DFT results

| crystal | system | theory | shortest Mn-Si distance from the solute [Å] | shortest Mn-Ti distance from the solute [Å] | Bader charge of the Mn solute [e] | Hirshfeld magnetic moment of the Mn solute [μB] | Voronoi volume of the Mn solute [Å³] |
|---|---|---|---|---|---|---|---|
| Mn substituting for Si at the (113) twin boundary in C54 TiSi2 | most stable site, one solute atom per 0.72 nm², with a the shortest axis and c the longest | r²SCAN | 2.27 | 2.46 | -0.52 | 0.00 | 11.5 |